Calculated properties

formula	symmetry	system	functional	remark	result	measured
Ta6SnSb	F4132	2 + 2 superlattice	PET-OMAD-S (machine-learned potential)	-	modulus of rigidity (Hill average) 77.62 GPa; aggregate Young's modulus Y (VRH) 204.1 GPa	-
GaSbAl2N2As2	P3m1	2 + 2 superlattice	GGA-PBEsol	-	atomic volume 19 Å^3/atom	-
Zr2CN	C2/m	-	GGA-PBE	-	atomic volume 13 Å^3/atom	-
TaWSe2S2	P3m1	4 + 4 superlattice	rev-vdW-DF2	-	density 8.145 g cm⁻³; ⟨dNN⟩ 2.511 Å; lattice constant a 3.307 Å; lattice parameter c 25.27 Å; mean separation ⟨d⟩ between sulfur and its 3 closest neighbors 2.460 Å; mean separation ⟨d⟩ between selenium and its 3 closest neighbors 2.562 Å	-
Zn6SSe5	Cm	-	PET-MAD-S 1.6 (machine-learned potential)	-	B0 63 GPa	-
wurtzite InSb	P63mc	-	AM05	doubtful: it includes the strain energy of another functional's geometry	enthalpy of formation -0.1 eV per atom	InSb (zincblende, F-43m): formation enthalpy -30.5 kJ/mol (300 K)
PdNiZn2	Pmmm	-	r²SCAN	-	electronic density of states near the Fermi level (within about 0.4 eV) 0.292 states/eV per atom	-
ordered Ga0.75Al0.25P0.5Sb0.5	Cm	-	PET-OMat-S (machine-learned potential)	-	θD from the mean sound velocity 318.3 K	-
Cd3SSe2	Imm2	-	HSE06@PBE	-	calculated bandgap 1.5 eV	-
Y3Si2F	P-4m2	-	GGA-PBEsol	-	electronic density of states near the Fermi level (within about 0.4 eV) 0.686 states/eV per atom	-
CoTe2	-	sheet	GGA-PBEsol	-	vacuum work function 5.0 eV	-
NiSO	-	ultrathin sheet, two layers, turned 180°, O over S	LDA	-	electronic density of states near the Fermi level (within about 0.2 eV) 0.983 states/eV per atom; spin polarisation near the Fermi level -5.60 %; maximum local spin moment 0.469 Bohr magnetons	-
Y2Te2Se	-	ultrathin sheet, two layers, parallel, Te over Y	revPBE+D3(BJ)-ATM	-	conduction band minimum below the vacuum level 4.9 eV	-
ZrSnS2Se2	C2	1 + 1 superlattice	GGA-PBE	-	calculated bandgap 1.0 eV	-
cubic SrZrO3	Pm-3m	-	GGA-PBE	-	enthalpy of formation -3.3 eV per atom	SrZrO3 (Pnma): formation enthalpy -1767.3 kJ/mol (298 K)
dithallium oxide	-	ultrathin sheet, two layers, turned 180°, Tl over a deeper Tl	PBEsol+D3(BJ)	-	E_vac − E_VBM 5.0 eV	-
Al3Ga3P4As2	Cm	2 + 2 superlattice	PBEsol+D3	-	enthalpy of formation -0.4 eV per atom	-
FePdNiPt	P4/mmm	1 + 1 superlattice	EAM (force field)	-	c44 86.68 GPa; isotropic Poisson ratio (VRH) 0.358; aggregate compressional wave velocity VP 4.385 km s⁻¹; transverse acoustic velocity vT in polycrystalline form 2.060 km s⁻¹; θD from the mean sound velocity 293.4 K	-
InGaAsBi	Pmm2	-	GGA-PBEsol	-	enthalpy of formation -0.1 eV per atom	-
ordered Zr0.5Ti0.5Se2	P-3m1	1 + 1 superlattice	LDA	-	electronic density of states near the Fermi level (within about 0.4 eV) 0.287 states/eV per atom	-
MgZnO2	P4/mmm	-	LDA	-	lattice constant a 2.970 Å; lattice parameter c 4.190 Å; density 5.469 g cm⁻³; ⟨dNN⟩ 2.095 Å; mean separation ⟨d⟩ between magnesium and its 6 closest neighbors 2.098 Å	-
TaWSi2C4	I-4	1 + 1 superlattice	r²SCAN+SOC	-	electronic density of states near the Fermi level (within about 0.4 eV) 0.511 states/eV per atom	-
FeSeS	P2/m	1 + 1 superlattice	GGA-PBEsol	-	B0 149 GPa	-
ordered Cd0.5Zn0.5Se0.5S0.5	P-4m2	4 + 4 superlattice	r²SCAN	-	electron effective mass 0.13 m_e	-
InS	-	sheet	LDA	-	conduction band minimum below the vacuum level 4.9 eV	-
Sr2SeSO6	P-1	2 + 2 superlattice	GGA-PBEsol	-	atomic volume 14 Å^3/atom	-
ZrSnSe4	P3m1	-	PBE+D3(BJ)	doubtful	directional harmonic mean hole mass ⟨1/mh*⟩⁻¹ 0.539 m_e	-
CsMgBr3	P63/mmc	-	vdW-DF-cx	-	directional harmonic mean hole mass ⟨1/mh*⟩⁻¹ 1.281 m_e	-
AlCNi3	Pm-3m	-	optB88-vdW	-	calculated bandgap 0.0 eV	-
NbS2	-	sheet, two layers, parallel, S over a deeper S	LDA	-	vacuum work function 5.6 eV	-
Li2VSe2	Fmm2	-	SCAN	doubtful: it includes the strain energy of another functional's geometry	enthalpy of formation -1.0 eV per atom	-
AsSbSe2Te	-	sheet, two layers, parallel, Se over Se	HSE06@PBE	doubtful	calculated direct band gap 0.987 eV	-